Simulation summary

| Compound | Symmetry | Functional | Remark | Result |
|---|---|---|---|---|
| Na₂PrErSe₄ (sodium praseodymium erbium selenide) | P2/m | hybrid DFT (HSE06) | 4f levels left out | computed minimum direct energy gap 2.52 eV |
| LaIrSi₂ (lanthanum iridium silicide) | Cmcm | DFT (r2SCAN) | - | absorptive part of the interband relative permittivity at 3 eV 11; absorptive part of the interband relative permittivity at 5 eV 9.4 |
| Ca-Ir-Ga compound Ca₂Ir₃Ga | R-3m | DFT (r2SCAN) | - | formation energy per atom -0.59 eV per atom |
| Sc-Pd-Ga compound ScPd₃Ga | Cmcm | DFT (r2SCAN) | - | 4p-projected electron count per Ga site in the occupied bands 2.4; occupied Ga 4p band center relative to the Fermi level -3.24 eV |
| Zr-In compound Zr₄In₃ | P6/mmm | DFT (r2SCAN) | - | ρλ along the worst axis 30.9 ×10⁻¹⁶ Ω m² |
| Ta-V-W compound TaV₅W₆ | Immm | DFT (r2SCAN) | - | absorptive part of the interband relative permittivity at 0.5 eV 38; absorptive part of the interband relative permittivity at 0.75 eV 26; absorptive part of the interband relative permittivity at 1 eV 25; absorptive part of the interband relative permittivity at 1.25 eV 23; absorptive part of the interband relative permittivity at 1.5 eV 24; absorptive part of the interband relative permittivity at 2 eV 24 |
| Pa2PuO7 | R-3m | DFT (r2SCAN) | - | in-plane (ab) hole effective mass 3.5 m₀ |
| LiScMo₂O₈ (lithium scandium molybdenum oxide) | P-3m1 | DFT (r2SCAN) | - | computed minimum direct energy gap 4.11 eV |
| Ag6Zn5Ga | Cmmm | DFT (r2SCAN) | - | ρλ along the worst axis 10.9 ×10⁻¹⁶ Ω m² |
| CsLi₂TaSe₄ (cesium lithium tantalum selenide) | Ama2 | r²SCAN+rVV10 | - | formation energy per atom -1.26 eV per atom |
| La-Sc-Pt compound LaScPt | P4/nmm | DFT (r2SCAN) | - | N_5d(EF) of La in states/(eV·La atom) 1.39; N_4f(EF) of La in states/(eV·La atom) 0.098; N_3d(EF) of Sc in states/(eV·Sc atom) 0.90; N_5d(EF) of Pt in states/(eV·Pt atom) 0.16 |
| PbCr₄S₈ (lead chromium sulfide) | C2/m | DFT (r2SCAN) | - | DOS at the Fermi level (SOC included) 0.27 per eV per atom |